Computed values

HSE06 run on BaAg₂SnS₃Se in No. 1, Ag-site Cu (CuAg) (site 2 of 2), 1 in 8 finished: calculated widest gap near the Fermi level = 1.419 eV, calculated gap between filled and empty levels = 1.419 eV
HSE06 run on Bi₂SSe₂ in No. 12, Bi-site Ge (GeBi), 1 in 14 finished: calculated gap between filled and empty levels = 0.418 eV, net spin moment of the cell = 1 μB, largest spin moment on one atom = 0.173 μB
r2SCAN run on LaNi₃GaB in No. 162, neutral Ni antisite on the B site (NiB), 36-atom cell finished: density of states within about 0.4 eV of the Fermi level = 0.595 states/eV per atom
r2SCAN run on RbBaHgBi (110) in No. 216, 8.9 Å film finished: electron affinity = 2.3 eV
PBEsol run on Pt₃Au₂, (0001)-oriented slab, about 12 Å thick ({111} on the underlying cubic axes) finished: lattice constant a = 2.796 Å, mean distance to the nearest neighbour = 2.796 Å
HSE06 run on Hf₄Co₇Ge₆ in No. 229, Ge-site Pt (PtGe), 1 in 12 (remark: doubtful: it includes the strain energy of another functional's geometry) finished: substitution energy = 0.3 eV
PBEsol run on MnCoSn4 in C2/m, Rh substituting for Co, 1 in 4 finished: substitution energy = -0.9 eV
PBEsol run on Ru₂B₃ in No. 194, Ru-site Sc (ScRu), 1 in 16 finished: substitution energy = 1.3 eV
LDA run on Cd₃Zn₃Se₅Te in No. 8, neutral Cd vacancy (VCd) (site 2 of 3), 36-atom cell finished: calculated widest gap near the Fermi level = 0.634 eV, calculated gap between filled and empty levels = 0.000 eV
r2SCAN run on NbPt₅Pd₂ in No. 139 finished: density of states within about 0.4 eV of the Fermi level = 0.805 states/eV per atom
LDA+SOC run on Y₂CoAl₄Ge₂, (001)-oriented slab, about 10 Å thick (on the ordered crystal's own axes) (remark: doubtful) finished: density of states within about 0.2 eV of the Fermi level = 0.618 states/eV per atom
r2SCAN run on HfTiMnRh in No. 99 finished: volume = 15 Å³/atom
HISS run on SnZnSe₂ in No. 186 finished: calculated smallest direct gap = 1.358 eV
r²SCAN+D3(BJ)-ATM run on GeAs₂ in No. 55, nanosheet, 2 layers finished: electron affinity = 4.0 eV
r2SCAN run on Sr₂ZnAsBi in No. 11, neutral Zn antisite on the Bi site (ZnBi), 30-atom cell finished: mean outward shift of the defect site's first shell of neighbours = -0.079 Å, largest shift of a host atom = 0.484 Å
r2SCAN run on ScRu2P2 in I4/mmm, neutral Ru vacancy, 25-atom cell finished: mean outward shift of the defect site's first shell of neighbours = -0.098 Å, largest shift of a host atom = 0.099 Å
HSE06 run on Sc5GaN6 in C2/m, Pb substituting for Sc (site 2 of 3), 1 in 15 (remark: doubtful: it includes the strain energy of another functional's geometry) finished: substitution energy = 8.2 eV
SCAN+rVV10 run on Mn₂Ag₁₃Bi₆O₁₈ in No. 160, far pair (remark: doubtful: it includes the strain energy of another functional's geometry) finished: interaction energy of the pair (negative for attraction) = 1.561 eV
HSE06 run on Cs₃CdBr₅ in No. 140, Cd-site Ga (GaCd), 1 in 4 finished: lattice constant a = 9.787 Å, lattice constant c = 16.09 Å, mean distance from the doped site to its 4 nearest neighbours = 2.577 Å, change in volume per atom = 0.005 %
PBEsol run on MnPdO4, Cl substituting for O (next to 2 Mn and 1 Pd) in a sheet, 1 in 24 (remark: not the ground state) finished: net spin moment of the cell = 17 μB, largest spin moment on one atom = 2.505 μB
HSE06 run on Hf₂Ni₄ZnIn in No. 164 finished: density of states within about 0.2 eV of the Fermi level = 0.540 states/eV per atom
vdW-DF2 run on SnFBr in P21/m, O substituting for F, 1 in 12 (remark: doubtful: it includes the strain energy of another functional's geometry) finished: substitution energy = 2.4 eV
HSE06 run on LiIrPb2O6 in R3 finished: density of states within about 0.4 eV of the Fermi level = 0.297 states/eV per atom
r2SCAN run on Pb₅SnTe₆ in No. 10, neutral Te antisite on the Pb site (TePb) (site 2 of 3), 24-atom cell finished: mean outward shift of the defect site's first shell of neighbours = -0.030 Å, largest shift of a host atom = 0.283 Å
r2SCAN run on ZnSnBi₂ (110) in No. 122, 4.6 Å film finished: ionization energy = 4.6 eV
r2SCAN run on WIr₂Al₈ in No. 71 finished: lattice constant a = 4.063 Å, lattice constant b = 7.402 Å, lattice constant c = 11.02 Å, density = 7.860 g/cm³, mean distance to the nearest neighbour = 2.597 Å, shortest distance between two atoms = 2.588 Å
HSE06 run on InGa3Al3P7 in R3m finished: calculated widest gap near the Fermi level = 1.859 eV, calculated gap between filled and empty levels = 1.859 eV
PBEsol run on V₃Te in No. 223, vanadium-site Fe (Fe_V), 1 in 24 finished: density of states within about 0.4 eV of the Fermi level = 0.716 states/eV per atom, spin polarisation near the Fermi level = 2.27 %, net spin moment of the cell = 0.969 μB, largest spin moment on one atom = 1.014 μB
r2SCAN run on ZrV₄W in No. 216 finished: density of states within about 0.4 eV of the Fermi level = 1.301 states/eV per atom
WC run on Mg₄ZnGa, (110)-oriented slab, about 12 Å thick (remark: doubtful) finished: density of states within about 0.2 eV of the Fermi level = 0.493 states/eV per atom
PBEsol run on IrIn₃ (110) in No. 62, 11.1 Å film finished: density of states within about 0.2 eV of the Fermi level = 0.414 states/eV per atom
r2SCAN run on MnCr₂TaO₈, (010)-oriented slab, about 10 Å thick (on the ordered crystal's own axes), with S for the outermost O (remark: doubtful: the cells may differ in a second way, such as a distortion that only some of them made, so their differences needn't come from the stated change) finished: net magnetic moment = 0.8 μB/atom